Simulation summary

Al(N(CH3)2)Cl2 adspecies on the (110) surface of Al/Ir-terminated IrAl by rev-vdW-DF2 → adsorption-induced change in zero-point energy 0.03 eV, sum of net atomic Bader charges over the adsorbate -0.09 e, work-function difference between the surface with and without the adsorbate, one adsorbate per 1.02 nm² -0.01 eV, highest-frequency harmonic mode of the adsorbate 3020 cm^-1
adsorbed HBr on Al-terminated Al3Ti(110) by rev-vdW-DF2 → adsorption-induced change in zero-point energy 0.01 eV, sum of net atomic Bader charges over the adsorbate -0.14 e, work-function difference between the surface with and without the adsorbate, one adsorbate per 1.4 nm² 0.24 eV, highest-frequency harmonic mode of the adsorbate 2017 cm^-1
CO adsorbed on the N-terminated (10-11) surface of ε-TaN by rev-vdW-DF2 → adsorption-induced change in zero-point energy 0.06 eV, sum of net atomic Bader charges over the adsorbate -1.41 e, work-function difference between the surface with and without the adsorbate, one adsorbate per 1.12 nm² 0.25 eV, highest-frequency harmonic mode of the adsorbate 1089 cm^-1
HCN adsorbed on Ru(0001) by rev-vdW-DF2 → adsorption-induced change in zero-point energy 0.04 eV, sum of net atomic Bader charges over the adsorbate -0.84 e, work-function difference between the surface with and without the adsorbate, one adsorbate per 1.02 nm² -0.27 eV, highest-frequency harmonic mode of the adsorbate 3009 cm^-1
CH2CO adsorbed on the Co(0001) surface by rev-vdW-DF2 → adsorption-induced change in zero-point energy 0.03 eV, sum of net atomic Bader charges over the adsorbate -0.72 e, work-function difference between the surface with and without the adsorbate, one adsorbate per 0.85 nm² -0.14 eV, highest-frequency harmonic mode of the adsorbate 3007 cm^-1
cyclo[CH2CH2CH2CHCH]/NbSi2(10-12) adsorption system (Si-terminated surface) by rev-vdW-DF2 → adsorption-induced change in zero-point energy 0.02 eV, sum of net atomic Bader charges over the adsorbate -1.22 e, work-function difference between the surface with and without the adsorbate, one adsorbate per 1.53 nm² -0.50 eV, highest-frequency harmonic mode of the adsorbate 3004 cm^-1
SiClI3 adsorbed on the Ni/Si-terminated NiSi(111) surface by rev-vdW-DF2 → adsorption-induced change in zero-point energy 0.01 eV, sum of net atomic Bader charges over the adsorbate 0.03 e, work-function difference between the surface with and without the adsorbate, one adsorbate per 1.16 nm² -0.32 eV, highest-frequency harmonic mode of the adsorbate 535 cm^-1
SiF2 adsorbed on Si-terminated tetragonal MoSi2(112) by rev-vdW-DF2 → adsorption-induced change in zero-point energy 0.06 eV, sum of net atomic Bader charges over the adsorbate -0.04 e, work-function difference between the surface with and without the adsorbate, one adsorbate per 1.24 nm² 0.37 eV, highest-frequency harmonic mode of the adsorbate 837 cm^-1
Al(C2H5)2Cp adsorbed on Al-terminated RuAl(100) by rev-vdW-DF2 → adsorption-induced change in zero-point energy -0.07 eV, sum of net atomic Bader charges over the adsorbate -1.67 e, work-function difference between the surface with and without the adsorbate, one adsorbate per 1.61 nm² 0.07 eV, highest-frequency harmonic mode of the adsorbate 3082 cm^-1
cyclo-CH2CH2CH2CH2CH2CH2CHCH adsorbed on Rh(111) by rev-vdW-DF2 → adsorption-induced change in zero-point energy -0.01 eV, sum of net atomic Bader charges over the adsorbate 0.01 e, work-function difference between the surface with and without the adsorbate, one adsorbate per 1.01 nm² -1.09 eV, highest-frequency harmonic mode of the adsorbate 2978 cm^-1
TiF4 adsorbed on Si-terminated C54-TiSi2(111) by rev-vdW-DF2 → adsorption-induced change in zero-point energy 0.01 eV, sum of net atomic Bader charges over the adsorbate -0.08 e, work-function difference between the surface with and without the adsorbate, one adsorbate per 1.36 nm² 0.05 eV, highest-frequency harmonic mode of the adsorbate 767 cm^-1
TiI4 adsorbed on the N/Ti-terminated TiN(100) surface by rev-vdW-DF2 (remark: an adsorbed state has a lower form, perhaps behind a barrier) → adsorption-induced change in zero-point energy 0.01 eV, sum of net atomic Bader charges over the adsorbate -0.74 e, work-function difference between the surface with and without the adsorbate, one adsorbate per 1.07 nm² 1.50 eV, highest-frequency harmonic mode of the adsorbate 293 cm^-1
AlCpCl2 adsorbed on Al/Rh-terminated RhAl(110) by rev-vdW-DF2 → adsorption-induced change in zero-point energy -0.03 eV, sum of net atomic Bader charges over the adsorbate -0.30 e, work-function difference between the surface with and without the adsorbate, one adsorbate per 1.01 nm² -0.06 eV, highest-frequency harmonic mode of the adsorbate 3094 cm^-1
TiF3 adsorbed on Al-terminated γ-TiAl(110) by rev-vdW-DF2 → adsorption-induced change in zero-point energy 0.03 eV, sum of net atomic Bader charges over the adsorbate -1.45 e, work-function difference between the surface with and without the adsorbate, one adsorbate per 1.37 nm² 0.12 eV, highest-frequency harmonic mode of the adsorbate 474 cm^-1
CH3Cl adsorbed on Si-terminated TaSi2(10-12) by rev-vdW-DF2 → adsorption-induced change in zero-point energy 0.03 eV, sum of net atomic Bader charges over the adsorbate -0.03 e, work-function difference between the surface with and without the adsorbate, one adsorbate per 1.53 nm² -0.51 eV, highest-frequency harmonic mode of the adsorbate 3086 cm^-1
adsorbed HCl on Si-terminated Mo5Si3(110) by rev-vdW-DF2 → adsorption-induced change in zero-point energy 0.01 eV, sum of net atomic Bader charges over the adsorbate -0.11 e, work-function difference between the surface with and without the adsorbate, one adsorbate per 1.01 nm² 0.39 eV, highest-frequency harmonic mode of the adsorbate 2404 cm^-1
SiH2Cl2 adsorbed on the Si/Ti-terminated Ti5Si3(0001) surface by rev-vdW-DF2 (remark: the program warned about an electronic state; some starts fell apart, so it may be short-lived) → adsorption-induced change in zero-point energy -0.01 eV, sum of net atomic Bader charges over the adsorbate -1.07 e, work-function difference between the surface with and without the adsorbate, one adsorbate per 1.44 nm² 0.46 eV, highest-frequency harmonic mode of the adsorbate 1407 cm^-1
AlH2F adsorbed on the Al/Ni-terminated NiAl(110) surface by rev-vdW-DF2 → adsorption-induced change in zero-point energy 0.05 eV, sum of net atomic Bader charges over the adsorbate -0.05 e, work-function difference between the surface with and without the adsorbate, one adsorbate per 0.94 nm² 0.13 eV, highest-frequency harmonic mode of the adsorbate 1905 cm^-1
cyclo[C(CH2CH3)CH2CH2CH2CH]/NiSi2(111) adsorption system (Si-terminated surface) by rev-vdW-DF2 → adsorption-induced change in zero-point energy 0.02 eV, sum of net atomic Bader charges over the adsorbate -1.10 e, work-function difference between the surface with and without the adsorbate, one adsorbate per 1.15 nm² -0.50 eV, highest-frequency harmonic mode of the adsorbate 3009 cm^-1
SiF(CH3)3 adsorbed on Ir(111) by rev-vdW-DF2 → adsorption-induced change in zero-point energy -0.03 eV, sum of net atomic Bader charges over the adsorbate -0.01 e, work-function difference between the surface with and without the adsorbate, one adsorbate per 1.03 nm² 0.27 eV, highest-frequency harmonic mode of the adsorbate 3022 cm^-1
adsorbed AlClF2 on Al-terminated Al3Ta(110) by rev-vdW-DF2 → adsorption-induced change in zero-point energy 0.01 eV, sum of net atomic Bader charges over the adsorbate -0.95 e, work-function difference between the surface with and without the adsorbate, one adsorbate per 1.4 nm² 0.52 eV, highest-frequency harmonic mode of the adsorbate 503 cm^-1
WI3* on Si-terminated t-WSi2(112) by rev-vdW-DF2 → adsorption-induced change in zero-point energy 0.02 eV, sum of net atomic Bader charges over the adsorbate -0.79 e, work-function difference between the surface with and without the adsorbate, one adsorbate per 1.24 nm² 0.25 eV, highest-frequency harmonic mode of the adsorbate 176 cm^-1
cyclo[CH(SiH3)CHCHCHCH]/RhSi(011) (MnP type, Si termination, axes b < a < c) by rev-vdW-DF2 (remark: a pose with a barely broken bond is lower; some starts fell apart, so it may be short-lived) → adsorption-induced change in zero-point energy -0.03 eV, sum of net atomic Bader charges over the adsorbate -1.06 e, work-function difference between the surface with and without the adsorbate, one adsorbate per 1.58 nm² -0.37 eV, highest-frequency harmonic mode of the adsorbate 3046 cm^-1
Mo((CH3)3CN)2Cl2 adsorbed on Mo(110) by rev-vdW-DF2 (remark: some starts fell apart, so it may be short-lived) → adsorption-induced change in zero-point energy -0.07 eV, sum of net atomic Bader charges over the adsorbate -1.82 e, work-function difference between the surface with and without the adsorbate, one adsorbate per 1.75 nm² -0.96 eV, highest-frequency harmonic mode of the adsorbate 3022 cm^-1